DFT results

Q: What does r²SCAN with HSE06's shift give for amorphous Ge0.31As0.08Sb0.23Te0.38 (remark: a learned potential made the glass)?
A: The RI at 1550 nm is 5.091.

Q: What does r²SCAN with HSE06's shift give for amorphous Ge13Ga7Te80 (remark: a learned potential made the glass; this method failed a lab check: Tauc gap, between like materials)?
A: The calculated Tauc bandgap E_g is 0.744 eV.

Task: estimate the HSE06 result for germanium at the aluminum position in amorphous Al–Si–O (25 at.% Al, 12.5 at.% Si and 62.5 at.% O) (remark: this method failed its lab check; a learned potential made the glass; HSE06 spreads holes too much in silica).
Answer: site-to-site standard deviation of the ε(+1/0) transition level relative to the valence band maximum 0.40 eV, site-to-site standard deviation of the ε(0/-1) transition level relative to the valence band maximum 0.22 eV and site-to-site standard deviation of the ε(+1/-1) transition level relative to the valence band maximum 0.29 eV

Q: What does r²SCAN+rVV10 give for amorphous Al0.54Hf0.26Si0.12Y0.08O1.69 (remark: a learned potential made the glass)?
A: The density ρ is 5.26 g cm⁻³.

Task: estimate the r²SCAN+rVV10 result for amorphous aluminum silicon lanthanum oxynitride (Si/(Al+Si+La) = 0.3, La/(Al+Si+La) = 0.15, N/(N+O) = 0.26) (remark: a learned potential made the glass).
Answer: density ρ 3.65 g cm⁻³

Task: estimate the r²SCAN+rVV10 result for amorphous Hf0.37Al0.33La0.3O1.69 (remark: a learned potential made the glass).
Answer: minimum thermal conductivity at 300 K (Cahill-Pohl model) 0.90 W/m·K, Cahill-Pohl minimum thermal conductivity at high temperature 0.99 W/m·K, longitudinal speed of sound 4.87 km s⁻¹ and transverse sound speed c_T 2.60 km s⁻¹

Q: What does r²SCAN+rVV10 give for amorphous Al0.54Y0.31Si0.15O1.57 (remark: a learned potential made the glass; this method failed its lab check; its conductivities tend to be low)?
A: The k_AF (T = 300 K) is 0.984 W/m·K and the thermal diffusivity coefficient at 300 K is 0.429 mm²/s.

Task: estimate the r²SCAN+rVV10 result for amorphous As0.26Sb0.31Te0.11Se0.32 (remark: a learned potential made the glass).
Answer: high-frequency dielectric constant 14.5 and zero-frequency dielectric constant 28.9